{"formula": "polar orthorhombic (Pca21) HfO2 with Ce on 6.25% of the cation sites", "case": "(001) film at 0% biaxial strain, one quasi-random Hf30Ce2O64 cell, uniform polarization reversal with the polar and spacer layers swapping roles", "xc": "PBEsol", "remark": "the same calculation in r2SCAN+rVV10 missed its lab check; real films switch at far lower fields", "intrinsic switching field from the maximum slope of the energy path, forward [MV/cm]": 15.9, "intrinsic coercive field for backward switching, from the steepest slope of the energy path [MV/cm]": 15.8}
{"formula": "clean molybdenum (110) surface", "case": "reaction [C5H4N]* + Hf(NMe2)4 → NMe2* + [C5H4N]Hf(NMe2)3* (Hf(NMe2)4 = tetrakis(dimethylamido)hafnium) at a full inhibitor layer of pyridine (bound by pyridine → C5H4N* + ½ H2; 4.6 per nm²), less one molecule per cell,, 1.54 nm² surface unit cell, gas-phase pressure of 10 Pa", "xc": "transition-state theory on optB88-vdW//r2SCAN+rVV10", "remark": "not checked against measurements; from a constrained structure, not a true saddle; with estimated vibrations", "log10(k/s⁻¹) from the adsorbed state at 250 °C": -4.5}
{"formula": "N* on clean GaN(10-10)", "case": "coverage 1.01 per nm², reacted: N2 (with N from the surface, unbound)", "xc": "rev-vdW-DF2//r2SCAN+rVV10", "remark": "not checked against measurements; other products may be lower", "adsorption energy with surface reaction, referenced to the gas-phase molecule (exothermic negative) [eV]": -4.05}
{"formula": "β-silicon nitride", "case": "Si_i, net charge -2 e", "xc": "r2SCAN", "remark": "such values missed their lab check; the frozen core may make Si's shifts 10 to 20% too large", "initial-state Si 2p BE shift vs. pristine bulk (one atom, 0.0 Å from defect center) [eV]": -4.58, "Si 2p BE(defective) − BE(pristine), initial state only, 2-atom mean for the lower-valued of 2 kinds of site at 2.4 Å from the defect centre [eV]": -1.25, "initial-state Si 2p core-level binding energy shift relative to the pristine crystal for an atom 2.4 Å from the defect center (higher value of 2 inequivalent site types at that distance) [eV]": -1.10, "initial-state Si 2p BE shift vs. pristine bulk (one atom, 2.6 Å from defect center) [eV]": -1.08, "mean initial-state Si 2p binding energy shift of 2 atoms at 3.3 Å from the defect centre, relative to the pristine crystal [eV]": -0.62, "mean initial-state Si 2p binding energy shift of 2 atoms at 3.9 Å from the defect centre, relative to the pristine crystal [eV]": -1.24}
{"formula": "formation of Mo(NH)Cl3* and H* from Mo(NH2)Cl3* on the Mo/N-terminated β-Mo2N(001) slab", "xc": "optB88-vdW//rev-vdW-DF2", "remark": "this method puts whole depositions too far uphill; the program warned about an electronic state", "reaction energy E_rxn, non-interacting separate adsorbates [eV]": 0.06}
{"formula": "dissociative electron attachment to gas-phase Bi(NH2)2 forming NH2⁻ and Bi(NH2)", "xc": "CCSD(T)//ωB97X-D3(BJ)", "remark": "not checked against measurements", "0 K thermochemical threshold energy [eV]": 1.20}
{"formula": "gaseous RuCl2", "xc": "ωB97M-V//PBE0-D3(BJ)", "remark": "spin-orbit coupling is treated only roughly", "ground-state spin multiplicity (2S+1)": 5}
{"formula": "an O vacancy near the interface of monoclinic HfO2(001) on amorphous SiO2", "case": "5.9 Å into the monoclinic HfO2 from interface 2, at a site bonded to 3 Hf", "xc": "TASK", "remark": "one site in one model; shallow levels aren't counted", "most stable charge state for E_F at the valence band maximum of monoclinic HfO2 [e]": 2, "defect charge state favoured when the Fermi level sits at the conduction-band minimum of m-HfO2 [e]": -2}
{"formula": "(2×2)-O_hcp/Ru(0001) at θ_O = 0.25", "case": "Cl atom (in Cl4Mo; bonded to Mo) of reacted MoCl5 (split into Cl4Mo (on Ru) and Cl (on Ru)), coverage 0.99 × 10¹⁴ cm⁻²", "xc": "r2SCAN ΔSCF on r2SCAN+rVV10 geometries", "remark": "not checked against measurements; other products may be lower", "Cl 2p3/2 BE shift (after adding the work function of the surface without adsorbates, reference: Cl attached to H in HCl vapor) [eV]": -4.85, "initial-state component of the Cl 2p3/2 binding energy shift with respect to Cl bound to H in gaseous HCl, vacuum-referenced by adding the adsorbate-free surface's work function [eV]": -0.68, "core-hole screening part of the Cl 2p3/2 CLS relative to Cl bonded to H in an isolated HCl molecule, with the pre-adsorption surface work function added to the binding energy [eV]": -4.17}
{"formula": "gas-phase dissociative electron attachment e⁻ + GeMe3(CF3) → GeMe2(CF3) + CH3⁻", "xc": "ωB97M-V//ωB97X-D3(BJ)", "remark": "not checked against measurements", "0 K thermochemical threshold energy [eV]": 3.43}
{"formula": "Pca2₁ ZrO2 with 6.25% Mg on cation sites, compensated by vacancies on 3.12% of O sites", "case": "fully relaxed Zr30Mg2O62 supercell, one special quasi-random structure", "xc": "r2SCAN+rVV10", "mass density [g/cm^3]": 5.795, "effective phonon frequency of the polar modes [1/cm]": 274}
{"formula": "SiO/RuAl(100) (Al-terminated)", "xc": "r2SCAN+rVV10//rev-vdW-DF2", "remark": "the same calculation in rev-vdW-DF2 missed its lab check", "E_ads (negative if bound) [eV]": -2.68, "formation energy referenced to gas-phase H2O, SiH4 and H2 [eV]": -0.92}
{"formula": "alpha-quartz SiO2", "sg": "P3221", "case": "Zn on Si's site, net spin 1 μB at charge -1 and 0 μB at charge -2", "xc": "r2SCAN", "remark": "from an extrapolated curve; such barriers missed their lab check, and real ones can be far lower", "classical barrier to hole trapping by the defect in charge state -2, from configuration-coordinate curves [eV]": 1.46}
{"formula": "amorphous multicomponent oxide with In, Ga and Zn cations in a mole ratio of 1:2:1", "case": "O atom (bonded to 1 In and 2 Ga; to 1 In, 2 Ga and 1 Zn without the defect; 3.79 Å from the defect) at an O vacancy (charge 0; the missing O was bonded to 1 In and 2 Ga; nearest metals In at 1.6 Å, Ga at 1.7 Å, Ga at 2.9 Å, In at 3.1 Å and Zn at 3.4 Å)", "xc": "LAK on r2SCAN geometries", "remark": "such values missed their lab check; a learned potential made the glass; includes a lasting rearrangement of the glass", "nuclear quadrupole coupling constant C_Q of ¹⁷O [MHz]": 4.62}
{"formula": "wurtzite aluminum nitride", "sg": "P6_3mc", "case": "N_Al, net magnetization 0 μB (q = 0), 1 μB (q = -1), metastable geometry for q = -1", "xc": "DD-r2SCAN + one-dimensional multiphonon theory with HSE06 coupling", "remark": "a lower electronic state was found; such values missed their lab check badly, and real capture can be far faster", "direct multiphonon electron capture cross-section at room temperature, charge state 0 [cm²]": 7.1e-16}
{"formula": "Ge(OH)3⁻ formation through loss of neutral OH in DEA to gaseous Ge(OH)4", "xc": "B2GP-PLYP-D3(BJ)//ωB97X-D3(BJ)", "remark": "not checked against measurements", "0 K thermochemical threshold energy [eV]": 2.01}
{"formula": "amorphous HfO2 with 6.7 OH per nm²", "case": "reaction O-H* + WCl5 → O-WCl4* + HCl, 1.19 nm² cell", "xc": "HSE06-D3(BJ)//r2SCAN+rVV10", "remark": "r2SCAN+rVV10 missed its lab check on barriers; a higher saddle may lie on the way; one patch of a glass that a learned potential made; other bonds change too; the saddle may be that of another motion", "ΔE‡ relative to the separated reactants [eV]": -2.45}
{"formula": "α-alumina", "case": "C_i, net magnetization 0 μB (q = +4), 1 μB (q = +3), metastable geometry for q = +3", "xc": "r2SCAN", "remark": "the same atoms are lower as another defect; an unsure charge correction; this method missed its lab check", "transition level ε(3+/4+) measured from the VBM [eV]": 0.98, "transition level ε(3+/4+) measured down from the CBM [eV]": 6.17}
{"formula": "amorphous multicomponent oxide with In, Ga and Zn cations in a mole ratio of 2:1:1", "case": "In atom (bonded to 5 O; 3.85 Å from the defect) at an O vacancy (charge 0; the missing O was bonded to 3 In and 1 Zn; nearest metals Zn at 1.7 Å, In at 2.1 Å, In at 2.1 Å, In at 2.6 Å and In at 3.5 Å)", "xc": "r2SCAN", "remark": "such values missed their lab check, which had only other elements; a learned potential made the glass; the sign means little, as η is near 1", "¹¹⁵In quadrupolar coupling constant C_Q [MHz]": 169, "quadrupolar asymmetry": 0.94}
{"formula": "solid TiBr4", "case": "molecular crystal, space group Pa-3, 8 formula units per primitive cell", "xc": "PBE0-D4//rev-vdW-DF2", "remark": "the same calculation in rev-vdW-DF2 missed its lab check on differences between like compounds; melting and decomposition are ignored", "log10 of the vapor pressure in Pa at -50 °C": -2.5, "log10 of the vapor pressure in Pa at 0 °C": 0.5, "log10 of the vapor pressure in Pa at 25 °C": 1.6, "log10 of the vapor pressure in Pa at 50 °C": 2.5, "T_subl at p_sat = 1 Torr [K]": 313}
{"formula": "4H-silicon carbide", "case": "H_i–C_i complex, 4H polytype, charge +1, Cs symmetry, local vibrational mode: the 3rd highest of 6, a bend or wag of H across its bond to C", "xc": "r2SCAN", "¹²C→¹³C isotope shift of the harmonic frequency for the defect's C atom [1/cm]": -8.3, "change in harmonic wavenumber when one carbon-12 atom 1.34 Å from the defect's carbon is replaced by carbon-13 [1/cm]": -2.9}
{"formula": "gas-phase reaction Zr(OMe)3(OEt) → Zr(OMe)3 + OEt", "xc": "a collision-limit estimate on r2SCAN-D4//PBE0-D3(BJ)", "remark": "not checked against measurements", "log10 of the upper limit to the high-pressure-limit rate constant (s⁻¹) at 200 °C": -28.9, "log10 of the upper limit to the high-pressure-limit rate constant (s⁻¹) at 300 °C": -20.3, "log10 of the upper limit to the high-pressure-limit rate constant (s⁻¹) at 400 °C": -14.2}
{"formula": "CF4 adsorbed on Si(100)-(2×1), with one F on each dimer atom", "case": "coverage 0.85 per nm², intact", "xc": "RPBE-D3//r2SCAN+rVV10", "remark": "not checked against measurements", "adsorption energy E_ads (negative = exothermic) [eV]": -0.06}
{"formula": "elementary step SiH2I* → SiHI* + H* over the silicon-terminated (021) facet of C49-phase TiSi2 (axis convention a < c < b)", "xc": "harmonic transition-state theory on RPBE//rev-vdW-DF2", "log10 of the rate constant of the forward reaction in s⁻¹ at 200 °C": 7.3, "log10 of the rate constant of the forward reaction in s⁻¹ at 300 °C": 8.3, "log10 of the rate constant of the forward reaction in s⁻¹ at 400 °C": 9.1, "300 °C reverse rate constant per site at unit coverages, log10(k/s⁻¹)": 5.9}